DFT results

Formula	Space group	Method	Result
LiYMgWO6	P21	DFT (r2SCAN)	V/N 11.2 Å³ per atom
Sc3As2S	No. 71	r2SCAN with the coupling to phonons	Sommerfeld coefficient γ (r2SCAN, SOC-corrected where applicable) 4.88 mJ/(mol K²)